As2 Co2 La1 [#139] was studied in r²SCAN, where its unscreened plasma energy of free electrons equals 3.98 eV, its least unscreened plasma energy over polarisations equals 3.69 eV, its lowest plasmon equals 16.59 eV, its sunlight absorbed by an opaque piece equals 49 %, its daylight through a 10 nm film equals 33 % and its width of hyperbolic range equals 0.00 eV.